First-principles data

loss of one H atom from adsorbed CH2C(CH)CH2 to the Al/Ru-terminated RuAl(110) surface, leaving CH2C(CH)CH* and H* / r2SCAN+rVV10//rev-vdW-DF2 (remark: the same calculation in rev-vdW-DF2 missed its lab check; the slab's lower magnetic state isn't used) / barrier height from the adsorbed reactant to the transition state 0.56 eV
splitting of SiH2CH3* into CH3* + SiH2* on the mixed silicon/titanium-terminated Ti5Si3(0001) surface / optB88-vdW//rev-vdW-DF2 (remark: the same calculation in rev-vdW-DF2 missed its lab check; the program warned about an electronic state) / barrier height from the adsorbed reactant to the transition state 1.46 eV
Mo3Si(110) surface reaction SiH2Cl2* → SiHCl2* + H* (Si-terminated slab, 8.9 at./nm² of preadsorbed Si), slab area 1.35 × 10⁻¹⁴ cm² per cell / r2SCAN+rVV10//rev-vdW-DF2 (remark: the same calculation in rev-vdW-DF2 missed its lab check on clean surfaces' barriers) / barrier height from the adsorbed reactant to the transition state 0.30 eV / reverse activation barrier from the separately adsorbed products 1.42 eV / transition-state energy referenced to the vapour-phase reactant -0.14 eV
Cu(dmap)2(ads) → Cu(CH3N(CH3)CH2CH(CH2)O)(dmap)(ads) + H(ads) on θ-CuAl2(001) with Al termination and 5.5 C2H5/nm² preadsorbed, 1.83 nm² cell, dmap: 1-dimethylamino-2-propoxide / r2SCAN+rVV10//rev-vdW-DF2 (remark: the same calculation in rev-vdW-DF2 missed its lab check on clean surfaces' barriers; the surface itself rearranges; the layer rearranges into a higher form than its reference, and a lower one may exist; an adsorbed state may be short-lived; it may split as it lands) / barrier height from the adsorbed reactant to the transition state 1.85 eV
elementary step MoO(OH)Br2* → MoOBr2* + OH* over Mo/Si-terminated MoSi2(110) (tetragonal phase) / rev-vdW-DF2 (remark: this method missed its lab check) / barrier height from the adsorbed reactant to the transition state 0.69 eV
elementary step N2O* → NO* + N* on (CH3)3CN-covered Mo(110) with 2.9 preadsorbed (CH3)3CN per nm², slab area 1.75 × 10⁻¹⁴ cm² per cell / RPBE//rev-vdW-DF2 (remark: an adsorbed state may be short-lived; it may split as it lands) / barrier height from the adsorbed reactant to the transition state 0.02 eV
dissociation step *CCCO → *C2 + *CO on the (100) facet of Rh / rev-vdW-DF2 (remark: this method missed its lab check) / barrier height from the adsorbed reactant to the transition state 0.63 eV
the reaction Ti(CH3)2Cp2* → Ti(cyclo[CCHCHCHCH])(CH3)2(Cp)* + H* on Si/Ti-terminated C54-TiSi2(131) (axes a < b < c) / RPBE//rev-vdW-DF2 / barrier height from the adsorbed reactant to the transition state 1.07 eV / transition-state energy referenced to the vapour-phase reactant 0.63 eV
splitting of SiF3CH3* into CH3* + SiF3* on the mixed cobalt/silicon-terminated CoSi2(110) surface / r2SCAN+rVV10//rev-vdW-DF2 (remark: the same calculation in rev-vdW-DF2 missed its lab check; DFT didn't follow the whole path) / barrier height from the adsorbed reactant to the transition state 0.88 eV / transition-state energy referenced to the vapour-phase reactant 0.50 eV
the reaction Sc(N(CH3)2)3* → Sc(N(CH3)2)2* + N(CH3)2* on Al/Sc-terminated Al3Sc(111) precovered with 6.9 CH3 per nm², 2.03 nm² cell / rev-vdW-DF2 (remark: this method missed its lab check on clean surfaces' barriers; getting through the layer probably has a higher barrier) / barrier height from the adsorbed reactant to the transition state 0.89 eV / transition-state energy referenced to the vapour-phase reactant -0.32 eV
transfer of one hydrogen atom from SiHCl* to the surface, leaving SiCl*, on Co/Si-terminated CoSi(100) with Si preadsorbed at an areal density of 13.7 nm⁻², slab area 1.17 × 10⁻¹⁴ cm² per cell / rev-vdW-DF2 (remark: this method missed its lab check on clean surfaces' barriers; the surface itself rearranges) / barrier height from the adsorbed reactant to the transition state 0.41 eV / reverse activation barrier from the separately adsorbed products 1.10 eV / transition-state destabilization relative to the clean surface, both energies referenced to the gas (positive = less stable) 0.67 eV
dissociation of adsorbed AlH(CH3)2 into adsorbed AlH(CH3) and CH3 on Al-terminated Al3Ti(110) with 6.4 preadsorbed I atoms per nm², slab area 1.4 × 10⁻¹⁴ cm² per cell / RPBE//rev-vdW-DF2 (remark: the surface itself rearranges; the layer rearranges into a lower form than its reference; an adsorbed state may be short-lived; the layer has a lower arrangement that the search missed; counts from the reactant's rearranged layer) / barrier height from the adsorbed reactant to the transition state 0.75 eV
reaction Ru(acac)2(CO)2* → Ru(acac)2(CO)* + CO* on Ru(0001) precovered with 3.8 NH per nm², 1.59 nm² cell, acac: acetylacetonate / rev-vdW-DF2 (remark: this method missed its lab check on clean surfaces' barriers) / barrier height from the adsorbed reactant to the transition state 0.15 eV / transition-state destabilization relative to the clean surface, both energies referenced to the gas (positive = less stable) 0.61 eV
elementary step Al(CH3)2Cl* → Al(CH3)2* + Cl* on RhAl(110) (Al/Rh termination, F precoverage 11.9 nm⁻²), slab area 1.01 × 10⁻¹⁴ cm² per cell / optB88-vdW//rev-vdW-DF2 (remark: the same calculation in rev-vdW-DF2 missed its lab check on clean surfaces' barriers; the surface itself rearranges; the layer rearranges into a higher form than its reference, and a lower one may exist; an adsorbed state may be short-lived; it may split as it lands; the layer has a lower arrangement that the search missed; may include a further rebuilding of the surface) / barrier height from the adsorbed reactant to the transition state 0.01 eV
the reaction ScI* → Sc* + I* on Sc/Si-terminated ScSi(010) (axes c < a < b) / rev-vdW-DF2 (remark: this method missed its lab check) / barrier height from the adsorbed reactant to the transition state 0.59 eV
reaction Hf(N(CH3)2)4(NH3)* → Hf(N(CH3)2)4(NH2)* + H* on Hf/N-terminated HfN(100) / r2SCAN+rVV10//rev-vdW-DF2 (remark: the same calculation in rev-vdW-DF2 missed its lab check; further bonds break past the saddle) / barrier height from the adsorbed reactant to the transition state 1.41 eV